| Compound | Symmetry | Functional | ΔHf [eV atom⁻¹] |
|---|---|---|---|
| Ga2(BO3)F3 | P321 | r2SCAN | -2.62 |
| CaGd2 | Fd-3m | PBE | 0.15 |
| CuSiO2F2 | P21/m | r²SCAN+rVV10 | -2.38 |
| MgSO3·5H2O | P1 | r²SCAN+rVV10 | -1.31 |
| Ag2PdCl5 | P-1 | r2SCAN | -0.64 |
| orthorhombic EuHfO3 | - | r2SCAN | -3.62 |
| Gd2Pt12B5 | P1 | r2SCAN | -0.62 |
| In(OH)2F·H2O | P21 | r²SCAN+rVV10 | -1.52 |
| UPt3 | P63/mmc | PBE | -0.74 |
| BaAlPH2 | Pnma | r²SCAN+rVV10 | -0.68 |
| Bi2ZnO6 | P42/mnm | LDA | -1.21 |
| CsCoFeF7 | P4/n | r²SCAN+rVV10 | -2.59 |